{"compound": "freestanding (110)-oriented ZrO2 thin film 8 cation layers thick, cut from the ferroelectric orthorhombic Pca2_1 phase", "system": "polarization axis c, -1.5% applied biaxial strain, adsorbate-free", "method": "one-shot HSE06 on r2SCAN+rVV10 orbitals and geometries", "remark": "this method missed its lab check; the k-mesh can miss a band edge", "mean bulk-based ionization potential (IP) of the top and bottom surfaces [eV]": 6.84}
{"compound": "freestanding (011)-oriented HfO2 thin film 8 cation layers thick, cut from the ferroelectric orthorhombic Pca2_1 phase", "system": "c as polar axis, peroxo groups on both surfaces from 3 additional O per 37 Å² on each", "method": "r2SCAN+rVV10", "remark": "not checked against measurements; the k-mesh can miss a band edge", "IP of the P+ surface [eV]": 6.62, "ionisation potential at the negatively polarised face [eV]": 7.87, "electron affinity (EA) on the face with positive polarisation charge [eV]": 3.77, "electron affinity E_vac − E_C on the side with negative bound polarization charge [eV]": 5.01, "computed band gap (counting any surface states) [eV]": 2.85}
{"compound": "freestanding (100)-oriented brookite (Pbca) TiO2 film 6 cation layers thick", "system": "3 adsorbed H2O per face per 28 Å² surface unit cell, indices based on a 9.2 × 5.4 × 5.1 Å unit cell", "method": "one-shot HSE06 on r2SCAN+rVV10 orbitals and geometries", "remark": "not checked against measurements; some molecules are loosely bound and turn easily; sensitive to the arrangement of H; the k-mesh can miss a band edge", "ionisation energy (mean of both faces) [eV]": 7.62}
{"compound": "a free-standing (111) film of 3 cation layers cut from polar orthorhombic (Pca21) Hf0.5Zr0.5O2", "system": "polar axis c, Hf and Zr in alternate planes, with 4 H2O taken up on each face and 1 × (H⁺ taken off on the positive face and H⁺ added on the negative face) per 45 Å² cell", "method": "r2SCAN+rVV10", "remark": "not checked against measurements; some molecules are loosely bound and turn easily; sensitive to the arrangement of H; the k-mesh can miss a band edge", "IP of the P+ surface [eV]": 6.21, "ionisation potential at the negatively polarised face [eV]": 5.36, "electron affinity (EA) on the face with positive polarisation charge [eV]": 1.57, "electron affinity E_vac − E_C on the side with negative bound polarization charge [eV]": 0.72, "computed band gap (counting any surface states) [eV]": 4.64}